Simulation summary

amorphous InGaZnO4, Zn atom (neighbours O at 1.88, 1.92, 1.98 and 2.18 Å; nearest metal In at 3.00 Å; 1.92 Å from the defect) at an O vacancy (charge +1; the missing O was bonded to 1 In and 3 Zn; nearest metals Zn at 1.9 Å, Zn at 2.0 Å, In at 2.2 Å, Zn at 2.4 Å and Ga at 3.4 Å) | LAK on r2SCAN geometries (remark: a learned potential made the glass; it may ionize in a larger cell; this form is never the stable one in HSE06) | net s spin on the atom (in its PAW sphere): 0.007 electrons | net p spin on the atom (in its PAW sphere): 0.005 electrons | net d spin on the atom (in its PAW sphere): 0.003 electrons